Computed values

Formula	Symmetry	Case	Method	Remark	Result
amorphous In-Ga oxide (In:Ga = 1:2)	-	O atom (bonded to 1 In and 2 Ga; 3.14 Å from the defect) at an O vacancy with one H 3.4 Å away (charge +1; as H on metal; the missing O was bonded to 1 In and 3 Ga; the metals nearest to the vacant site are Ga at 1.8 Å, Ga at 2.0 Å, Ga at 2.2 Å, In at 2.7 Å and Ga at 3.3 Å)	r²SCAN	such values missed their lab check; a learned potential made the glass	¹⁷O quadrupole coupling C_Q (eQV_zz/h) 5.44 MHz; electric field gradient asymmetry parameter 0.20
an O vacancy with added H near the interface of SiO2 on Si0.75Ge0.25(001) strained to Si	-	0.3 Å into the Si0.75Ge0.25 from interface 1	r²SCAN	one site in one model; the same calculation in HSE06 missed its lab check	(+1/0) charge transition level above the VBM of Si0.75Ge0.25 0.34 eV; (0/-1) charge transition level above the VBM of Si0.75Ge0.25 0.42 eV
Ca-doped antipolar orthorhombic Pbca Hf0.75Zr0.25O2 with 6.25% Ca on the cation sites and 3.12% charge-compensating O vacancies on the O sites	-	fully relaxed, single Hf23Zr7Ca2O62 SQS	r²SCAN	not checked against measurements	theoretical band gap (counting any defect levels) 4.27 eV
substitutional H at a site 1.5 Å below the W(100) surface	-	H at the side of the vacancy, vacancy formation included	rev-vdW-DF2	metastable, as a structure with a displaced host atom lies over 1 eV lower	signed vertical distance of H above the clean slab's top atoms -2.15 Å; shift of H from its lattice site 0.83 Å; minimum H–W interatomic distance 1.85 Å; partial charge on H from Bader analysis -0.30 e; maximal displacement magnitude among host atoms 1.08 Å
gaseous VCl3(NEt2)⁺	-	singlet, cation of: trichloro(diethylamido)vanadium	ωB97X-D3(BJ)	the ion is at best metastable	shortest V–Cl bond length (central atom to ligand) 2.064 Å; longest V–Cl distance from the central atom to a ligand 2.089 Å; V-N internuclear distance 1.717 Å; smallest Cl–V–Cl valence angle 110 deg; widest angle at vanadium between two V–Cl bonds 112 deg; smallest ∠(Cl–V–N) 106 deg
single Zr adatom on the Nb(110) surface	-	-	r2SCAN+rVV10	this method missed its lab check on barriers	minimum activation energy for surface diffusion by hopping 0.155 eV
HfSiO4 (hafnium silicate)	I4_1/amd, No. 141	La substituting for Hf adjacent to interstitial H, charge +1, spin 1/2, about C1 symmetry, nucleus: Si with 4 O at 1.61 to 1.66 Å, 2.83 Å from the atom with the most spin	DD-PBE0 on HSE06 geometries	the defect's images may have set the spin's place; the isotropic part lacks core polarization	²⁹Si a_iso 13.2 MHz; anisotropic part b of the silicon-29 hyperfine interaction (where A∥ = a + 2b) -0.56 MHz
N2 as a molecular interstitial in a low-density model of amorphous InGaZnO4 at 5.24 g/cm³	-	-	HSE06	a learned potential made the glass; not checked against measurements; a lower hop is often missed; one hop doesn't show how mobile it is; the sites that gave a value needn't be typical	standard deviation across sites next to voids of the minimum single-jump diffusion barrier of N2 (q = 0) 1.39 eV